PBEsol gives ordered Mg₁.₅Zn₀.₅In [P6̄2m, No. 189] (remark: doubtful) a density of states within about 0.4 eV of the Fermi level of 0.408 states/eV per atom.